## low-density a-InGaZnO4 (ρ = 5.53 g/cm³), Zn atom (bonded to 4 O; 4.00 Å from the defect) at an O vacancy (charge 0; the missing O was bonded to 2 In and 1 Ga; nearest metals Ga at 1.2 Å, In at 1.8 Å, In at 2.6 Å, Ga at 3.3 Å and Zn at 3.6 Å)
r²SCAN results
remark: such values missed their lab check; a learned potential made the glass
nuclear quadrupole coupling constant C_Q of ⁶⁷Zn: 35.4 MHz
electric field gradient asymmetry parameter: 0.80

## amorphous In-Ga-Zn oxide (In:Ga:Zn = 4:2:3), Zn atom (bonded to 4 O; to 5 O without the defect; 2.73 Å from the defect) at interstitial H (charge -1; as a hydroxyl; nearest metals Zn at 2.3 Å, Ga at 2.3 Å, Zn at 2.6 Å, Zn at 2.7 Å and In at 2.7 Å)
LAK on r2SCAN geometries results
remark: such values missed their lab check; a learned potential made the glass; metals trap two of the electrons, and in HSE06 such forms are almost never as stable as charge +1
nuclear quadrupole coupling constant C_Q of ⁶⁷Zn: 36.1 MHz

## In-Ga-Zn oxide (amorphous, 1:1:2 metal atomic ratio), Zn atom (bonded to 5 O at 1.94 to 2.43 Å), defect-free, quenched sample 3
HSE06 on r2SCAN geometries results
remark: such values missed their lab check; a learned potential made the glass
nuclear quadrupole coupling constant C_Q of ⁶⁷Zn: -27.1 MHz

## amorphous In-Ga-Zn oxide (In:Ga:Zn = 1:1:4), Zn atom (bonded to 5 O at 1.94 to 2.21 Å), defect-free, quenched sample 3
r2SCAN with semicore states results
remark: such values missed their lab check; a learned potential made the glass
nuclear quadrupole coupling constant C_Q of ⁶⁷Zn: 18.2 MHz

## In-Ga-Zn oxide (amorphous, 5:1:6 metal atomic ratio), Zn atom (bonded to 4 O; 2.62 Å from the defect) at an O vacancy (charge +2; the missing O was bonded to 1 In, 1 Ga and 2 Zn; nearest metals In at 2.2 Å, Zn at 2.6 Å, Zn at 2.8 Å, Ga at 2.9 Å and Zn at 3.0 Å)
r²SCAN results
remark: such values missed their lab check; a learned potential made the glass; the structure isn't a minimum in HSE06
nuclear quadrupole coupling constant C_Q of ⁶⁷Zn: 39.9 MHz
electric field gradient asymmetry parameter: 0.68

## In-Ga-Zn oxide (amorphous, 3:1:2 metal atomic ratio), Zn atom (bonded to 5 O; to 4 O without the defect; 2.76 Å from the defect) at an O vacancy (charge +2; the missing O was bonded to 3 In and 1 Zn; nearest metals In at 2.4 Å, In at 2.5 Å, In at 2.6 Å, Zn at 2.8 Å and In at 3.5 Å)
LAK on r2SCAN geometries results
remark: such values missed their lab check; a learned potential made the glass
nuclear quadrupole coupling constant C_Q of ⁶⁷Zn: -21.9 MHz

## In-Ga-Zn oxide (amorphous, 2:1:2 metal atomic ratio), Zn atom (bonded to 4 O; 4.00 Å from the defect) at an O vacancy (charge +2; the missing O was bonded to 2 In and 1 Zn; nearest metals In at 2.1 Å, In at 2.4 Å, Zn at 2.7 Å, Ga at 3.1 Å and Zn at 3.4 Å)
LAK on r2SCAN geometries results
remark: such values missed their lab check; a learned potential made the glass
nuclear quadrupole coupling constant C_Q of ⁶⁷Zn: 27.6 MHz

## Ga-Zn-O in the amorphous phase (Ga:Zn at. ratio 1:2), Zn atom (bonded to 4 O at 2.02 to 2.12 Å), defect-free, quenched sample 1
HSE06 on r2SCAN geometries results
remark: such values missed their lab check; a learned potential made the glass
nuclear quadrupole coupling constant C_Q of ⁶⁷Zn: -14.9 MHz

## amorphous Ga-Zn oxide (Ga:Zn = 1:1), Zn atom (bonded to 3 O; to 4 O without the defect; 2.67 Å from the defect) at an O vacancy holding one H (charge +1; as H on metal; the missing O was bonded to 2 Ga and 2 Zn; nearest metals Ga at 1.8 Å, Zn at 2.0 Å, Ga at 2.5 Å, Zn at 2.7 Å and Zn at 2.9 Å)
LAK on r2SCAN geometries results
remark: such values missed their lab check; a learned potential made the glass
nuclear quadrupole coupling constant C_Q of ⁶⁷Zn: 51.3 MHz

## amorphous In-Ga-Zn oxide (In:Ga:Zn = 4:1:1), Zn atom (bonded to 4 O at 1.95 to 2.05 Å), defect-free, quenched sample 3
LAK on r2SCAN geometries results
remark: such values missed their lab check; a learned potential made the glass
nuclear quadrupole coupling constant C_Q of ⁶⁷Zn: 10.2 MHz

## In-Ga-Zn oxide (amorphous, 1:2:1 metal atomic ratio), Zn atom (bonded to 4 O; 2.46 Å from the defect) at interstitial H (charge +1; as a hydroxyl; nearest metals Zn at 2.5 Å, Zn at 2.5 Å, Zn at 2.5 Å, Ga at 3.2 Å and Ga at 3.2 Å)
LAK on r2SCAN geometries results
remark: such values missed their lab check; a learned potential made the glass
nuclear quadrupole coupling constant C_Q of ⁶⁷Zn: -24.6 MHz

## In-Ga-Zn oxide (amorphous, 3:2:1 metal atomic ratio), Zn atom (bonded to 4 O at 1.94 to 2.01 Å), defect-free, quenched sample 2
r2SCAN with semicore states results
remark: such values missed their lab check; a learned potential made the glass
nuclear quadrupole coupling constant C_Q of ⁶⁷Zn: -17.0 MHz